Ru2Ge3 (P-4c2) / optB88-vdW / ΔHf -0.29 eV atom⁻¹